{"formula": "Mg3ZnSe4", "sg": "Amm2", "xc": "LDA (VWN)", "theoretical direct band gap [eV]": 1.894}
{"formula": "tetragonal sodium oxide Na2O", "sg": "P42/mnm", "xc": "N12", "theoretical direct band gap [eV]": 1.092}